Calculated properties

When NiTi2Zr [Cmcm, no. 63] (spin-orbit: if heavy) is calculated with isotropic Eliashberg theory in r2SCAN, the T_c (iso. Eliashberg, r2SCAN, incl. any SOC correction) is 6.2 K.
When Na2SnB2O6 [R-3, no. 148] is calculated with r²SCAN, the density is 3.96 g/cm³, the energy above the convex hull of competing phases is -20 meV atom⁻¹ and the cohesive energy (E_coh) is 5.47 eV atom⁻¹.
When Cr3AlMn2S8 [R-3m, no. 166] is calculated with HSE, the calculated minimum direct band gap is 2.48 eV.
When the (110) surface plane of CrVNb [Imma, no. 74] is calculated with r²SCAN, the specific surface energy is 3.05 J m-2.
We ran r2SCAN+U on V2HfO6 [C2/m, no. 12] and found that its density is 5.10 g/cm³ and its energy above the convex hull of competing phases is 57 meV atom⁻¹.
When the (001) surface plane of SnHgCu2Te4 [I-42m, no. 121] is calculated with r2SCAN+rVV10, the specific surface energy is 0.42 J m-2.
When AlCu2BSe4 [I-4, no. 82] (gap: own, wavelength: 589, thickness: 500) is calculated with r2SCAN with independent particles and r2SCANh's gap, at long wavelengths, the independent-particle refractive index in the long-wavelength limit is 2.674 and the Δn(ω→0) in the IPA is 0.013.
When the (101) surface plane of In2Ba3P4 [C2/c, no. 15] is calculated with r²SCAN, the VBM depth below vacuum is 3.59 eV.
When Ti2PbO5 [Pmmn, no. 59] is calculated with r²SCAN, the largest eigenvalue of κ_lat (r2SCAN, phonon BTE, T = 300 K) is 4.02 W/(m·K).
When GaCuBa [P63/mmc, no. 194] is calculated with rev-vdW-DF2, the E_f is -0.26 eV atom⁻¹.
When Sb2Se2S [R-3m, no. 166] is calculated with HSE06+D3, the E_f is -0.26 eV atom⁻¹.
We ran derived from AMSET without the carriers' screening of phonons (r2SCAN's bands fitted to HSE06's, with spin-orbit coupling), and from the phonons' Boltzmann equation (r2SCAN+rVV10) on Y2Se3 [Fddd, no. 70] and found that its p-type zT_max at 900 K with κ_lat extrapolated from 300 K is 0.288.
When MnTi2 [I4/mmm, no. 139] is calculated with r²SCAN, the smallest unscreened plasma frequency for any polarisation direction is 3.34 eV, the maximum plasma frequency over all directions is 3.71 eV, the unscreened plasma frequency along a is 3.71 eV, the ħω_p,b is 3.71 eV, the plasma frequency along the c axis is 3.34 eV and the root mean square Fermi velocity is 3.25 10⁵ m/s.
When the (01-1) surface plane of NdLaLiSbO6 [P-1, no. 2] is calculated with r²SCAN (remark: perhaps lowered by a distortion), the specific surface energy is 1.00 J m-2.
When NbGdBa2O6 double perovskite [I4/m, no. 87] is calculated with r²SCAN, the density is 6.71 g/cm³, the energy above the convex hull of competing phases is -56 meV atom⁻¹ and the cohesive energy (E_coh) is 6.50 eV atom⁻¹.
We ran AMSET without the carriers' screening of phonons (r2SCAN's bands fitted to HSE06's, with spin-orbit coupling) on BeCdTe2 [I-42d, no. 122] and found that its hole mobility at 600 K (AMSET) is 29 cm²/(V s), its peak thermoelectric power factor (PF) for holes calculated with AMSET at 600 K is 12.8 μW/(cm K²), its Seebeck coefficient calculated with AMSET at 600 K and a hole concentration of 10¹⁹ cm⁻³ is 369 μV K⁻¹, its p-type zT_max at 600 K for an assumed κ_lat is 0.51, its AMSET hole mobility along the second-best axis at 600 K is 28 cm²/(V s) and its Fröhlich scattering rate for holes in the pristine material at 600 K is 108.9 per ps.